Relaxed structures from a DFT study of these cases:
- the B-H pair (interstitial B and interstitial H) in Ru (P63/mmc); 96-site supercell
- interstitial B in Ru (P63/mmc); 96-site supercell
- interstitial H in Ru (P63/mmc); 96-site supercell

They can include metastable forms, forms that only their symmetry keeps from distorting, and reference structures, such as a clean host or a free molecule. Many lattices were held, and may come from another functional. Learned potentials proposed many of the starting structures, and made any amorphous part.

A supercell with interstitial B and interstitial H (1 B, 1 H and 96 Ru atoms), relaxed in r2SCAN:
98
Lattice="10.8325 0 0 -5.4162 9.3812 0 0 0 12.8055" pbc="T T T"
Ru 5.309 1.501 1.027
Ru 8.232 1.501 1.027
Ru 6.77 4.033 1.027
Ru 0 1.558 1.067
Ru 2.708 1.558 1.067
Ru -1.325 3.925 1.058
Ru 1.354 3.906 1.066
Ru 4.033 3.925 1.058
Ru -2.713 6.257 1.067
Ru -0.003 6.256 1.066
Ru 2.711 6.256 1.066
Ru 5.421 6.257 1.067
Ru -4.062 8.599 1.065
Ru -1.359 8.602 1.067
Ru 1.354 8.566 1.058
Ru 4.067 8.602 1.067
B 6.77 2.345 2.161
Ru 1.354 0.784 3.202
Ru 4.038 0.768 3.216
Ru 9.503 0.768 3.216
Ru 0 3.133 3.203
Ru 2.708 3.133 3.203
Ru -1.349 5.47 3.203
Ru 1.354 5.472 3.203
Ru 4.057 5.47 3.203
Ru 6.77 5.5 3.216
Ru -2.706 7.816 3.202
Ru 0.005 7.814 3.203
Ru 2.703 7.814 3.203
Ru 5.414 7.816 3.202
Ru 6.77 0.664 3.267
Ru 5.315 3.186 3.267
Ru 8.226 3.186 3.267
Ru 0.005 1.562 5.34
Ru 2.704 1.562 5.34
Ru 1.354 3.907 5.34
Ru -2.707 6.259 5.34
Ru -0.001 6.255 5.34
Ru 2.709 6.255 5.34
Ru 5.415 6.259 5.34
Ru -4.062 8.599 5.33
Ru -1.358 8.596 5.34
Ru 4.066 8.596 5.34
Ru 5.406 1.557 5.354
Ru 8.135 1.557 5.354
Ru -1.335 3.92 5.373
Ru 4.043 3.92 5.373
Ru 6.77 3.921 5.354
Ru 1.354 8.578 5.373
Ru 1.354 0.78 7.469
Ru 4.058 0.779 7.469
Ru 6.77 0.779 7.472
Ru 9.483 0.779 7.469
Ru 0.005 3.126 7.473
Ru 2.703 3.126 7.473
Ru 5.413 3.129 7.472
Ru 8.127 3.129 7.472
Ru -1.353 5.477 7.473
Ru 1.354 5.472 7.472
Ru 4.061 5.477 7.473
Ru 6.77 5.478 7.469
Ru -2.709 7.818 7.469
Ru -0.003 7.814 7.473
Ru 2.711 7.814 7.473
Ru 5.417 7.818 7.469
Ru 0.004 1.563 9.6
Ru 2.704 1.563 9.6
Ru 5.41 1.56 9.596
Ru 8.131 1.56 9.596
Ru -1.346 3.914 9.595
Ru 1.354 3.909 9.604
Ru 4.054 3.914 9.595
Ru 6.77 3.916 9.596
Ru -2.706 6.258 9.6
Ru 0.001 6.254 9.604
Ru 2.708 6.254 9.604
Ru 5.414 6.258 9.6
Ru -4.062 8.599 9.603
Ru -1.356 8.596 9.6
Ru 1.354 8.59 9.595
Ru 4.064 8.596 9.6
Ru 6.77 0.735 11.701
Ru 1.354 0.784 11.735
Ru 4.038 0.768 11.704
Ru 9.502 0.768 11.704
Ru 0.004 3.129 11.734
Ru 2.705 3.129 11.734
Ru 5.376 3.15 11.701
Ru 8.165 3.15 11.701
Ru -1.35 5.474 11.734
Ru 1.354 5.472 11.743
Ru 4.058 5.474 11.734
Ru 6.77 5.5 11.704
Ru -2.706 7.817 11.735
Ru 0 7.813 11.734
Ru 2.708 7.813 11.734
Ru 5.414 7.817 11.735
H 6.77 2.345 12.642

A supercell with interstitial B and interstitial H (1 B, 1 H and 96 Ru atoms), relaxed in r2SCAN:
98
Lattice="10.8325 0 0 -5.4162 9.3812 0 0 0 12.8055" pbc="T T T"
Ru 5.319 1.542 0.984
Ru 8.227 1.513 1.003
Ru 6.768 4.016 1.004
Ru -1.385 8.59 1.042
Ru 1.382 8.556 1.031
Ru -0.001 1.556 1.067
Ru 2.702 1.562 1.061
Ru -1.333 3.921 1.054
Ru 1.354 3.906 1.067
Ru 4.041 3.92 1.051
Ru -0.003 6.246 1.063
Ru -2.714 6.254 1.066
Ru 2.71 6.256 1.066
Ru 5.42 6.254 1.066
Ru -4.062 8.597 1.064
Ru 4.063 8.602 1.066
B 6.771 2.347 2.134
H -0.007 9.369 2.134
Ru 1.354 0.784 3.203
Ru 4.011 0.784 3.237
Ru 9.499 0.769 3.217
Ru -0.002 3.13 3.203
Ru 2.71 3.129 3.202
Ru -1.351 5.467 3.203
Ru 1.352 5.472 3.204
Ru 4.057 5.468 3.201
Ru 6.77 5.496 3.215
Ru -2.713 7.811 3.206
Ru 0.007 7.786 3.227
Ru 2.71 7.811 3.207
Ru 5.414 7.817 3.202
Ru 6.801 0.687 3.285
Ru 5.322 3.191 3.265
Ru 8.219 3.179 3.264
Ru 0.004 1.562 5.341
Ru 2.701 1.565 5.346
Ru 1.354 3.907 5.339
Ru -2.708 6.258 5.341
Ru -0.002 6.251 5.345
Ru 2.71 6.254 5.34
Ru 5.415 6.258 5.339
Ru -4.063 8.599 5.331
Ru -1.361 8.594 5.345
Ru 4.066 8.595 5.341
Ru 5.407 1.563 5.359
Ru 8.138 1.56 5.361
Ru -1.338 3.919 5.373
Ru 4.044 3.92 5.373
Ru 6.771 3.922 5.353
Ru 1.358 8.575 5.381
Ru 1.354 0.781 7.47
Ru 4.058 0.781 7.471
Ru 6.772 0.781 7.474
Ru 9.484 0.78 7.471
Ru 0.004 3.127 7.473
Ru 2.704 3.128 7.474
Ru 5.415 3.13 7.473
Ru 8.127 3.13 7.474
Ru -1.353 5.476 7.474
Ru 1.354 5.473 7.471
Ru 4.061 5.477 7.474
Ru 6.77 5.477 7.47
Ru -2.71 7.819 7.469
Ru -0.002 7.814 7.476
Ru 2.712 7.815 7.474
Ru 5.418 7.819 7.47
Ru 0.005 1.565 9.6
Ru 2.703 1.565 9.6
Ru 5.415 1.564 9.6
Ru 8.128 1.564 9.601
Ru -1.35 3.911 9.604
Ru 1.354 3.911 9.604
Ru 4.058 3.913 9.603
Ru 6.771 3.912 9.6
Ru -2.705 6.257 9.6
Ru 0.002 6.253 9.605
Ru 2.708 6.254 9.604
Ru 5.414 6.258 9.601
Ru -4.062 8.6 9.603
Ru -1.356 8.596 9.598
Ru 1.356 8.596 9.603
Ru 4.065 8.596 9.6
Ru 1.353 0.783 11.734
Ru 4.04 0.773 11.694
Ru 6.775 0.773 11.715
Ru 9.497 0.772 11.701
Ru 0.004 3.128 11.735
Ru 2.703 3.128 11.733
Ru 5.406 3.137 11.713
Ru 8.135 3.134 11.721
Ru -1.351 5.474 11.734
Ru 1.354 5.471 11.743
Ru 4.059 5.475 11.733
Ru 6.771 5.492 11.701
Ru -2.71 7.815 11.729
Ru -0.001 7.809 11.729
Ru 2.713 7.812 11.728
Ru 5.415 7.817 11.735

A supercell with interstitial B and interstitial H (1 B, 1 H and 96 Ru atoms), relaxed in r2SCAN:
98
Lattice="10.8325 0 0 -5.4162 9.3812 0 0 0 12.8055" pbc="T T T"
Ru 5.321 1.509 1
Ru 8.223 1.51 1.003
Ru 6.772 4.024 1.003
Ru 1.36 8.57 1.047
Ru -0.002 1.558 1.066
Ru 2.707 1.561 1.06
Ru -1.332 3.922 1.053
Ru 1.354 3.907 1.066
Ru 4.041 3.923 1.052
Ru -2.714 6.255 1.065
Ru -0.002 6.252 1.061
Ru 2.712 6.253 1.064
Ru 5.422 6.256 1.067
Ru -4.063 8.599 1.063
Ru -1.361 8.602 1.061
Ru 4.067 8.603 1.066
B 6.764 2.354 2.126
Ru 6.812 0.682 3.241
Ru 1.356 0.785 3.201
Ru 4.009 0.785 3.193
Ru 9.501 0.77 3.216
Ru -0.002 3.131 3.201
Ru 2.71 3.13 3.201
Ru -1.35 5.468 3.201
Ru 1.353 5.473 3.203
Ru 4.058 5.467 3.203
Ru 6.772 5.497 3.216
Ru -2.713 7.812 3.197
Ru 0.009 7.789 3.179
Ru 2.712 7.81 3.197
Ru 5.415 7.817 3.203
Ru 5.321 3.194 3.258
Ru 8.218 3.177 3.262
H 5.387 0 4.305
Ru 0.004 1.561 5.34
Ru 2.696 1.567 5.345
Ru 1.354 3.907 5.338
Ru -0.001 6.246 5.342
Ru -2.707 6.26 5.34
Ru 2.71 6.256 5.34
Ru 5.415 6.258 5.34
Ru -4.062 8.599 5.331
Ru 4.064 8.595 5.341
Ru 5.41 1.594 5.375
Ru 8.143 1.562 5.359
Ru -1.339 3.919 5.372
Ru 4.046 3.918 5.373
Ru 6.768 3.918 5.353
Ru -1.388 8.578 5.363
Ru 1.381 8.564 5.392
Ru 1.352 0.781 7.471
Ru 4.054 0.783 7.476
Ru 6.775 0.782 7.479
Ru 9.483 0.78 7.472
Ru 0.003 3.126 7.473
Ru 2.703 3.127 7.474
Ru 5.414 3.133 7.479
Ru 8.126 3.129 7.474
Ru -1.353 5.475 7.474
Ru 1.353 5.471 7.471
Ru 4.06 5.476 7.474
Ru 6.77 5.476 7.47
Ru -2.714 7.816 7.477
Ru -0.003 7.81 7.479
Ru 2.713 7.812 7.48
Ru 5.417 7.819 7.47
Ru 0.003 1.564 9.602
Ru 2.703 1.565 9.601
Ru 5.414 1.564 9.602
Ru 8.127 1.563 9.602
Ru -1.351 3.911 9.605
Ru 1.353 3.91 9.605
Ru 4.058 3.912 9.605
Ru 6.77 3.912 9.602
Ru -2.706 6.257 9.601
Ru 0.001 6.253 9.604
Ru 2.707 6.253 9.605
Ru 5.413 6.257 9.6
Ru -4.064 8.6 9.604
Ru -1.357 8.596 9.601
Ru 1.355 8.595 9.605
Ru 4.064 8.596 9.602
Ru 1.353 0.784 11.735
Ru 4.043 0.773 11.7
Ru 6.772 0.771 11.721
Ru 9.496 0.772 11.703
Ru 0.004 3.129 11.735
Ru 2.703 3.129 11.734
Ru 5.406 3.134 11.721
Ru 8.134 3.133 11.722
Ru -1.351 5.476 11.733
Ru 1.354 5.472 11.743
Ru 4.059 5.476 11.733
Ru 6.77 5.494 11.7
Ru -2.707 7.817 11.735
Ru -0.001 7.813 11.733
Ru 2.71 7.813 11.734
Ru 5.415 7.817 11.735

A supercell with interstitial B and interstitial H (1 B, 1 H and 96 Ru atoms), relaxed in r2SCAN:
98
Lattice="10.8325 0 0 -5.4162 9.3812 0 0 0 12.8055" pbc="T T T"
H 0 0 0.008
Ru 5.325 1.506 1.005
Ru 8.212 1.513 1.01
Ru 6.775 4.017 1.005
Ru -0.003 1.593 1.091
Ru 2.719 1.562 1.07
Ru -1.329 3.921 1.053
Ru 1.354 3.905 1.067
Ru 4.041 3.921 1.053
Ru 5.423 6.246 1.07
Ru -2.713 6.257 1.067
Ru -0.001 6.255 1.067
Ru 2.711 6.256 1.067
Ru -4.033 8.583 1.087
Ru -1.359 8.603 1.067
Ru 1.356 8.572 1.053
Ru 4.035 8.587 1.091
B 6.769 2.346 2.141
Ru 1.359 0.787 3.208
Ru 4.042 0.77 3.216
Ru 9.496 0.772 3.222
Ru -0.002 3.137 3.209
Ru 2.711 3.132 3.203
Ru -1.351 5.468 3.202
Ru 1.355 5.472 3.204
Ru 4.059 5.467 3.203
Ru 6.771 5.496 3.216
Ru -2.703 7.815 3.209
Ru 0.005 7.817 3.202
Ru 2.699 7.814 3.209
Ru 5.414 7.811 3.208
Ru 6.769 0.67 3.264
Ru 5.32 3.183 3.264
Ru 8.221 3.184 3.264
Ru 0.004 1.564 5.341
Ru 2.704 1.563 5.34
Ru 1.354 3.908 5.34
Ru -2.707 6.258 5.34
Ru -0.002 6.255 5.338
Ru 2.709 6.254 5.34
Ru 5.415 6.258 5.34
Ru -4.062 8.599 5.331
Ru -1.357 8.596 5.34
Ru 4.064 8.596 5.341
Ru 5.406 1.558 5.354
Ru 8.132 1.559 5.353
Ru -1.337 3.92 5.372
Ru 4.045 3.919 5.373
Ru 6.77 3.92 5.354
Ru 1.353 8.579 5.372
Ru 1.354 0.782 7.468
Ru 4.059 0.78 7.469
Ru 6.769 0.78 7.472
Ru 9.48 0.781 7.468
Ru 0.003 3.128 7.473
Ru 2.704 3.127 7.474
Ru 5.414 3.128 7.473
Ru 8.125 3.129 7.472
Ru -1.353 5.477 7.473
Ru 1.353 5.473 7.47
Ru 4.06 5.476 7.474
Ru 6.77 5.476 7.469
Ru -2.709 7.818 7.469
Ru -0.003 7.815 7.473
Ru 2.709 7.814 7.473
Ru 5.417 7.817 7.468
Ru 0.003 1.569 9.594
Ru 2.707 1.566 9.595
Ru 5.414 1.562 9.601
Ru 8.122 1.565 9.594
Ru -1.351 3.913 9.603
Ru 1.354 3.912 9.603
Ru 4.058 3.911 9.605
Ru 6.77 3.911 9.601
Ru -2.705 6.257 9.599
Ru 0.001 6.254 9.605
Ru 2.706 6.253 9.603
Ru 5.413 6.254 9.595
Ru -4.058 8.597 9.597
Ru -1.355 8.595 9.599
Ru 1.352 8.595 9.603
Ru 4.059 8.594 9.594
Ru 1.381 0.8 11.712
Ru 4.044 0.772 11.701
Ru 6.772 0.771 11.72
Ru 9.467 0.788 11.678
Ru 0.005 3.137 11.729
Ru 2.705 3.127 11.734
Ru 5.408 3.132 11.722
Ru 8.135 3.131 11.72
Ru -1.352 5.475 11.735
Ru 1.355 5.472 11.744
Ru 4.061 5.475 11.734
Ru 6.77 5.493 11.701
Ru -2.699 7.812 11.73
Ru -0.001 7.814 11.735
Ru 2.702 7.809 11.729
Ru 5.414 7.785 11.712

A supercell with interstitial B and interstitial H (1 B, 1 H and 96 Ru atoms), relaxed in r2SCAN:
98
Lattice="10.8325 0 0 -5.4162 9.3812 0 0 0 12.8055" pbc="T T T"
Ru 5.318 1.507 1.011
Ru 8.223 1.507 1.011
Ru 6.77 4.023 1.011
Ru 0 1.558 1.068
Ru 2.708 1.558 1.068
Ru -1.329 3.923 1.059
Ru 1.354 3.906 1.066
Ru 4.037 3.923 1.059
Ru -2.713 6.257 1.068
Ru -0.002 6.256 1.066
Ru 2.711 6.256 1.066
Ru 5.421 6.257 1.068
Ru -4.062 8.599 1.064
Ru -1.359 8.602 1.068
Ru 1.354 8.57 1.059
Ru 4.067 8.602 1.068
B 6.77 2.345 2.138
Ru 1.354 0.784 3.203
Ru 4.039 0.769 3.215
Ru 9.501 0.769 3.215
Ru -0.001 3.132 3.202
Ru 2.709 3.132 3.202
Ru -1.35 5.469 3.202
Ru 1.354 5.472 3.203
Ru 4.058 5.469 3.202
Ru 6.77 5.499 3.215
Ru -2.706 7.817 3.203
Ru 0.005 7.816 3.202
Ru 2.703 7.816 3.202
Ru 5.415 7.817 3.203
Ru 6.77 0.67 3.263
Ru 5.319 3.183 3.263
Ru 8.222 3.183 3.263
Ru 0.005 1.562 5.34
Ru 2.703 1.562 5.34
Ru 1.354 3.907 5.338
Ru -2.707 6.259 5.34
Ru -0.001 6.255 5.338
Ru 2.71 6.255 5.338
Ru 5.415 6.259 5.34
Ru -4.062 8.599 5.331
Ru -1.358 8.596 5.34
Ru 4.066 8.596 5.34
Ru 5.406 1.557 5.352
Ru 8.135 1.557 5.352
Ru -1.336 3.919 5.372
Ru 4.044 3.919 5.372
Ru 6.77 3.921 5.352
Ru 1.354 8.579 5.372
Ru 1.354 0.781 7.47
Ru 4.056 0.778 7.464
Ru 6.77 0.775 7.467
Ru 9.485 0.778 7.464
Ru 0.005 3.127 7.472
Ru 2.703 3.127 7.472
Ru 5.41 3.131 7.467
Ru 8.131 3.131 7.467
Ru -1.352 5.477 7.472
Ru 1.354 5.472 7.471
Ru 4.06 5.477 7.472
Ru 6.77 5.48 7.464
Ru -2.709 7.818 7.47
Ru -0.002 7.813 7.472
Ru 2.711 7.813 7.472
Ru 5.417 7.818 7.47
Ru 5.386 1.546 9.58
Ru 8.154 1.546 9.58
Ru 0.003 1.563 9.6
Ru 2.705 1.563 9.6
Ru -1.343 3.915 9.599
Ru 1.354 3.909 9.605
Ru 4.051 3.915 9.599
Ru 6.77 3.943 9.58
Ru -2.707 6.257 9.6
Ru 0 6.254 9.605
Ru 2.708 6.254 9.605
Ru 5.415 6.257 9.6
Ru -4.062 8.599 9.603
Ru -1.356 8.597 9.6
Ru 1.354 8.587 9.599
Ru 4.064 8.597 9.6
H 6.77 2.345 10.687
Ru 6.77 0.737 11.743
Ru 1.354 0.785 11.735
Ru 4.037 0.767 11.707
Ru 9.503 0.767 11.707
Ru 0.004 3.129 11.734
Ru 2.705 3.129 11.734
Ru 5.377 3.15 11.743
Ru 8.163 3.15 11.743
Ru -1.35 5.474 11.734
Ru 1.354 5.472 11.744
Ru 4.059 5.474 11.734
Ru 6.77 5.501 11.707
Ru -2.706 7.816 11.735
Ru 0 7.813 11.734
Ru 2.708 7.813 11.734
Ru 5.414 7.816 11.735

A supercell with interstitial B and interstitial H (1 B, 1 H and 96 Ru atoms), relaxed in r2SCAN:
98
Lattice="10.8325 0 0 -5.4162 9.3812 0 0 0 12.8055" pbc="T T T"
Ru 5.322 1.506 1.003
Ru 8.218 1.506 1.003
Ru 6.77 4.019 1.005
Ru -0.031 6.24 1.043
Ru 2.739 6.24 1.043
Ru 1.354 8.604 1.028
Ru -0.003 1.559 1.067
Ru 2.711 1.559 1.067
Ru -1.333 3.922 1.052
Ru 1.354 3.897 1.06
Ru 4.041 3.922 1.052
Ru -2.713 6.253 1.067
Ru 5.421 6.253 1.067
Ru -4.062 8.598 1.066
Ru -1.365 8.607 1.062
Ru 4.073 8.607 1.062
B 6.77 2.348 2.133
H 1.354 7.025 2.143
Ru 1.354 0.785 3.202
Ru 4.041 0.768 3.216
Ru 9.5 0.768 3.216
Ru 0 3.134 3.202
Ru 2.708 3.134 3.202
Ru 1.354 5.438 3.226
Ru -1.359 5.464 3.207
Ru 4.067 5.464 3.207
Ru 6.77 5.499 3.216
Ru -2.705 7.818 3.203
Ru -0.023 7.836 3.226
Ru 2.731 7.836 3.226
Ru 5.413 7.818 3.203
Ru 6.77 0.682 3.27
Ru 5.319 3.18 3.263
Ru 8.221 3.18 3.263
Ru 0.003 1.564 5.339
Ru 2.705 1.564 5.339
Ru 1.354 3.903 5.345
Ru -2.709 6.259 5.341
Ru -0.006 6.253 5.344
Ru 2.714 6.253 5.344
Ru 5.417 6.259 5.341
Ru -4.062 8.601 5.33
Ru -1.361 8.599 5.346
Ru 4.069 8.599 5.346
Ru 5.407 1.56 5.355
Ru 8.134 1.56 5.355
Ru -1.339 3.919 5.373
Ru 4.047 3.919 5.373
Ru 6.77 3.92 5.353
Ru 1.354 8.585 5.38
Ru 1.354 0.781 7.468
Ru 4.059 0.781 7.47
Ru 6.77 0.782 7.474
Ru 9.482 0.781 7.47
Ru 0.003 3.126 7.473
Ru 2.705 3.126 7.473
Ru 5.415 3.129 7.474
Ru 8.125 3.129 7.474
Ru -1.354 5.476 7.473
Ru 1.354 5.471 7.471
Ru 4.062 5.476 7.473
Ru 6.77 5.477 7.47
Ru -2.71 7.819 7.47
Ru -0.004 7.816 7.475
Ru 2.712 7.816 7.475
Ru 5.418 7.819 7.47
Ru 0.004 1.564 9.599
Ru 2.704 1.564 9.599
Ru 5.414 1.563 9.601
Ru 8.127 1.563 9.601
Ru -1.351 3.91 9.604
Ru 1.354 3.909 9.603
Ru 4.059 3.91 9.604
Ru 6.77 3.911 9.602
Ru -2.707 6.257 9.601
Ru 0 6.252 9.603
Ru 2.708 6.252 9.603
Ru 5.415 6.257 9.601
Ru -4.062 8.599 9.602
Ru -1.357 8.596 9.601
Ru 1.354 8.596 9.603
Ru 4.065 8.596 9.601
Ru 1.354 0.783 11.736
Ru 4.043 0.772 11.701
Ru 6.77 0.773 11.714
Ru 9.498 0.772 11.701
Ru 0.004 3.126 11.732
Ru 2.704 3.126 11.732
Ru 5.406 3.131 11.722
Ru 8.135 3.131 11.722
Ru -1.355 5.473 11.729
Ru 1.354 5.467 11.737
Ru 4.063 5.473 11.729
Ru 6.77 5.492 11.703
Ru -2.708 7.816 11.735
Ru -0.006 7.816 11.727
Ru 2.714 7.816 11.727
Ru 5.417 7.816 11.735
